r2SCAN+SOC gives Pt<sub>5</sub>Rh (C2/m, no. 12) a volume of 15.0 Å3/atom.